Simulation summary

With optB88-vdW, we obtain for TaCu (space group C2/m) a formation energy of 0.3 eV/atom.
Calculations on ordered Hf₀.₅Zr₀.₅SiSe₄ (space group I-4m2, tetragonal) with PBE yield a formation energy of -0.7 eV/atom.
Calculations on La₃Au₄ (space group R-3, rhombohedral) with SevenNet-0 (machine-learned potential) yield a formation energy of -0.9 eV/atom.
When CoP3 (Im-3) is measured, the formation enthalpy is -64 kcal/mol, or -0.694 eV/atom (298 K). Calculations on CoP₃ (space group Im-3, cubic) with WC (remark: doubtful: it includes the strain energy of another functional's geometry) yield a formation energy of -0.6 eV/atom.
Calculations on Pt₂Cu₃ (space group P-3m1, trigonal) with r²SCAN yield a formation energy of 0.1 eV/atom.
With PBE, we obtain for Pb₂HfSnO₆ (space group I4mm, tetragonal) (remark: doubtful: it includes the strain energy of another functional's geometry) a formation energy of -2.0 eV/atom.
Calculations on HfNbN₂ (space group C2, monoclinic) with LDA (remark: doubtful: it includes the strain energy of another functional's geometry) yield a formation energy of -1.8 eV/atom.
With LDA, we obtain for SbS (space group P6₃/mmc, hexagonal) a formation energy of -0.1 eV/atom.
With PBEsol, we obtain for LaBiAl₂O₆ (space group R32, rhombohedral) a formation energy of -2.8 eV/atom.
With PBE+D3(BJ), we obtain for HfZrSnSe₆ (space group P3m1, trigonal) a formation energy of -1.0 eV/atom.
With PBE, we obtain for Mn₂CoAgSb₂ (space group R3m, rhombohedral) a formation energy of 0.1 eV/atom.
With vdW-DF-C09, we obtain for ordered In₀.₇₅Ga₀.₂₅As₀.₇₅Sb₀.₂₅ (space group Pm, monoclinic) a formation energy of -0.1 eV/atom.
As measured, TiZrO4 (Pbcn) has a formation enthalpy of -2024.1 kJ/mol (298 K). Calculations on TiZrO4 (space group Cmmm) with MACE-MPA-0+D3(BJ) (machine-learned potential) yield a formation energy of -3.3 eV/atom.
Calculations on Pt₄NiAl₅ (space group P3m1, trigonal) with PBEsol (remark: doubtful: it includes the strain energy of another functional's geometry) yield a formation energy of -0.6 eV/atom.
Calculations on BaSrZr2O6 (space group Amm2) with PBEsol yield a formation energy of -3.4 eV/atom.
With PBE+D3(BJ), we obtain for BaGeAs₂ (space group P3m1, trigonal) a formation energy of -0.1 eV/atom.